* vanadium gallium carbide V3GaC2 [P63/mmc]: DFT-PBEsol volume 10.6 Å³/atom
* BaMgAg2V2O8 [P-3], under uniaxial strain of -1.6% in the [0001] direction: DFT-r2SCAN energy relative to the unstrained cell 1.232 meV/atom, uniaxial stress, positive in tension -1.572 GPa
* magnesium manganese bromide MgMnBr6 [P312]: AM05 net magnetic moment 0.38 μB/atom
* Sr2SnH8 [C2/m]: PET-MAD-S 1.6+D3(BJ) (machine-learned potential) formation energy -0.16 eV/atom